Ag2Cd (space group P-62m), no spin by r2SCAN meta-GGA => mass density 9.91 g/cm^3, cohesion energy 2.30 eV per atom, electronic density of states at the Fermi level N(E_F) 0.29 per eV per atom
CsCoSn2S6 (space group P-31m) by DFT (PBE) => mass density 3.44 g/cm^3, energy above the convex hull of competing phases -52 meV/atom, cohesion energy 3.67 eV per atom
PtAg3 (space group R-3m) by r2SCAN+rVV10 => mass density 13.26 g/cm^3, cohesion energy 3.95 eV per atom, electronic density of states at the Fermi level N(E_F) 0.322 per eV per atom
Zr3Co5Al3 (space group #156) by DFT (PBE) => mass density 6.62 g/cm^3, cohesion energy 5.43 eV per atom, electronic density of states at the Fermi level N(E_F) 0.07 per eV per atom
Cs2NaTiF6 (space group #12) by r2SCAN+U => mass density 4.27 g/cm^3, energy above the convex hull of competing phases -33 meV/atom
MgSnF4 (space group #156) by DFT (PBE) => mass density 2.66 g/cm^3, energy above the convex hull of competing phases 75 meV/atom, cohesion energy 4.37 eV per atom
GdTl (space group #123) by r2SCAN meta-GGA => mass density 10.95 g/cm^3, energy above the convex hull of competing phases -69 meV/atom, cohesion energy 3.53 eV per atom, electronic density of states at the Fermi level N(E_F) 0.62 per eV per atom
RbTlS (space group P63/mmc) by r2SCAN+rVV10 => mass density 6.09 g/cm^3, energy above the convex hull of competing phases 124 meV/atom, cohesion energy 2.85 eV per atom
Li4BaTe3 (space group #123) by DFT (PBEsol) => mass density 4.46 g/cm^3
K4Se3 (space group #166) by r2SCAN+rVV10 => mass density 2.74 g/cm^3, energy above the convex hull of competing phases 38 meV/atom, cohesion energy 2.84 eV per atom
monoclinic ZrO2 (space group #14) by r2SCAN meta-GGA => mass density 5.78 g/cm^3, energy above the convex hull of competing phases -364 meV/atom, cohesion energy 7.53 eV per atom; vs lab value: density = 5.68 g/cm³ (α), cohesive energy = 7.59 eV per atom (atomization enthalpy at 298 K, from measured heats, thermochemical cycle)
La2Fe5Ge2 (space group #166) by r2SCAN meta-GGA => mass density 7.53 g/cm^3, energy above the convex hull of competing phases 342 meV/atom, cohesion energy 4.40 eV per atom, electronic density of states at the Fermi level N(E_F) 0.76 per eV per atom
layered perovskite Sr2MoO4 (space group I4/mmm) by r2SCAN meta-GGA => mass density 5.61 g/cm^3, energy above the convex hull of competing phases -7 meV/atom, cohesion energy 5.69 eV per atom, electronic density of states at the Fermi level N(E_F) 0.14 per eV per atom
La2MgCoO6 (space group #14) by r2SCAN+U => mass density 6.33 g/cm^3, energy above the convex hull of competing phases 61 meV/atom
ThCoGaH2 (space group #187) by r2SCAN+rVV10 => mass density 9.31 g/cm^3, energy above the convex hull of competing phases 115 meV/atom, cohesion energy 4.22 eV per atom, electronic density of states at the Fermi level N(E_F) 0.54 per eV per atom
CrV2O4 (space group #109) by r2SCAN meta-GGA => mass density 5.31 g/cm^3, energy above the convex hull of competing phases 75 meV/atom, cohesion energy 5.85 eV per atom
AgBiP2Se6 (space group R3) by optB86b-vdW => mass density 5.56 g/cm^3
Lu3RhPd2Sn3 (space group #189) by r2SCAN meta-GGA => mass density 10.79 g/cm^3, cohesion energy 4.99 eV per atom, electronic density of states at the Fermi level N(E_F) 0.35 per eV per atom
Zr2Ti2Cu3 (space group #191) by DFT (PBEsol) => mass density 7.21 g/cm^3, electronic density of states at the Fermi level N(E_F) 1.15 per eV per atom
AgO (space group #141) by DFT (PBE) => mass density 7.72 g/cm^3, energy above the convex hull of competing phases 134 meV/atom, cohesion energy 2.79 eV per atom; vs lab value: AgO (monoclinic, P21/c): density = 7.713 g/cm³ (298 K, X-ray density)
LiCoGa2 (space group Fm-3m) by r2SCAN meta-GGA => mass density 6.96 g/cm^3, energy above the convex hull of competing phases 53 meV/atom, cohesion energy 3.22 eV per atom, electronic density of states at the Fermi level N(E_F) 0.49 per eV per atom
Cu2TiS2 (space group #164) by r2SCAN+rVV10 => mass density 5.28 g/cm^3, cohesion energy 4.49 eV per atom
Ag2Bi6Te5S5 (space group Pm) by DFT (PBE) => mass density 6.57 g/cm^3, energy above the convex hull of competing phases 34 meV/atom, cohesion energy 2.88 eV per atom
TlMn3AlO8 (space group Cm) by r2SCAN+rVV10 => mass density 6.43 g/cm^3, energy above the convex hull of competing phases -32 meV/atom, cohesion energy 5.24 eV per atom
Ni2Te (space group P4/nmm) by r2SCAN+rVV10 => mass density 8.92 g/cm^3, energy above the convex hull of competing phases 97 meV/atom, cohesion energy 4.15 eV per atom, electronic density of states at the Fermi level N(E_F) 0.78 per eV per atom
LaPt2Al (space group #62) by r2SCAN meta-GGA => mass density 11.58 g/cm^3, energy above the convex hull of competing phases 42 meV/atom, cohesion energy 5.91 eV per atom, electronic density of states at the Fermi level N(E_F) 0.39 per eV per atom
Li2SnS3 (space group C2/c) by r2SCAN meta-GGA => mass density 3.47 g/cm^3, energy above the convex hull of competing phases 8 meV/atom, cohesion energy 3.59 eV per atom; vs lab value: density = 3.507 g/cm³ (monoclinic, X-ray density)
NaV2Se2F (space group #107) by r2SCAN meta-GGA => mass density 3.95 g/cm^3, energy above the convex hull of competing phases 170 meV/atom, cohesion energy 4.25 eV per atom
BaY2PdO5 (space group #127) by r2SCAN meta-GGA => mass density 6.68 g/cm^3, cohesion energy 6.13 eV per atom
LaSbOSe2 (space group P21/m) by r2SCAN meta-GGA => mass density 5.77 g/cm^3, energy above the convex hull of competing phases -29 meV/atom, cohesion energy 4.74 eV per atom
Ba2LuMoO6 (space group #71) by r2SCAN+U => mass density 7.35 g/cm^3, energy above the convex hull of competing phases -15 meV/atom
VWC2 (space group #156) by r2SCAN meta-GGA => mass density 11.09 g/cm^3, energy above the convex hull of competing phases 47 meV/atom, cohesion energy 7.31 eV per atom, electronic density of states at the Fermi level N(E_F) 0.33 per eV per atom